First-principles data

When O-vacancy defect near the interface of an amorphous SiO<sub>2</sub> film on amorphous InGaZnO<sub>4</sub> (0.8 Å into the amorphous InGaZnO4 from interface 1, total charge 0, reaction: among the atoms of the O vacancy + H2, a step that breaks Ga-H, In-O, In-O, In-Si and O-H and forms Ga-H, In-O, In-O and Si-H) is calculated with r²SCAN (remark: one path at one site in one model; a more direct path may be much lower; not checked against measurements), the activation barrier in the forward direction is 1.33 eV and the energy of the transition state relative to the final state is 1.61 eV. When O-vacancy defect near the interface of an amorphous Al<sub>2</sub>O<sub>3</sub> film on amorphous InGaZnO<sub>4</sub> (0.4 Å into the amorphous Al2O3 from interface 2, total charge +1, reaction: H in the O vacancy → the vacancy + H on a nearby anion) is calculated with r²SCAN (remark: one path at one site in one model; not checked against measurements), the activation barrier in the forward direction is 1.58 eV. When a normal Si-Si linkage near the interface of Si-lattice-matched strained Si<sub>0.75</sub>Ge<sub>0.25</sub>(001) with SiO<sub>2</sub> (1.6 Å into the Si0.75Ge0.25 from interface 1, total charge 0, reaction: Si-Si + NH3 → Si-NH2 + H-Si) is calculated with r²SCAN (remark: one path at one site in one model; the start differs between HSE06 and r2SCAN; not checked against measurements), the activation barrier in the forward direction is 2.39 eV and the energy of the final state relative to the initial state is 0.69 eV. We ran r²SCAN on an O vacancy near the interface of monoclinic HfO2(001) on amorphous SiO2 (2.5 Å into the monoclinic HfO2 from interface 1, total charge +1, reaction: H in the O vacancy → the vacancy + H on a nearby anion) (remark: one path at one site in one model; not checked against measurements) and found that its activation barrier in the forward direction is 3.11 eV, its energy of the transition state relative to the final state is 0.80 eV and its energy of the final state relative to the initial state is 2.31 eV.